{"formula": "orthorhombic Cu2HgSiS4", "sg": "#31", "xc": "PET-OMat-S (machine-learned potential)", "volume per atom [Å³/atom]": 19.7}
{"formula": "Sr3CaPt2Pd", "sg": "R3m", "xc": "SOGGA11", "volume per atom [Å³/atom]": 29.3}
{"formula": "monoclinic Sr2AuAsO6", "sg": "#12", "xc": "GGA-PBEsol", "volume per atom [Å³/atom]": 13.3}
{"formula": "orthorhombic CaMgB8", "sg": "#31", "xc": "MACE-MPA-0 (machine-learned potential)", "volume per atom [Å³/atom]": 9.4}
{"formula": "cubic Ti4Fe3RuAl8", "sg": "#215", "xc": "MACE-MPA-0+D3(BJ) (machine-learned potential)", "volume per atom [Å³/atom]": 13.6}
{"formula": "Al3GaB8", "sg": "Fmmm", "xc": "r²SCAN", "volume per atom [Å³/atom]": 8.7}
{"formula": "Y2ScGaN4", "sg": "C2/m", "xc": "r²SCAN", "volume per atom [Å³/atom]": 12.6}
{"formula": "monoclinic Nb2Pt", "sg": "#12", "xc": "MACE-MPA-0 (machine-learned potential)", "volume per atom [Å³/atom]": 17.2}